Calculated properties

Compound & Case & Functional & Remark & Computed mean energy of the second-lowest impurity band in the gap (above the valence band edge) [eV] & Computed bottom of the second-lowest impurity band in the gap (above the valence band edge) [eV] & Computed top of the second-lowest impurity band in the gap (above the valence band edge) [eV] & Filling of the second-lowest impurity band in the gap [%] & Share on Te of the second-lowest impurity band in the gap [%] & Share on Te's neighbors of the second-lowest impurity band in the gap [%] \\
\hline
4H-SiC (P63mc) with Te on 2.78% of the C sites (1.3×10²¹ cm⁻³) & periodic array of neutral dopants, site beside 4 Si (hexagonal), at the undoped r2SCAN lattice, site symmetry m, no spin-orbit coupling & r²SCAN & not checked against measurements; another form is close in energy, and other methods may prefer it; the valence band edge is ill-defined & 1.94 & 1.67 & 2.19 & 100 & 6 & 23 \\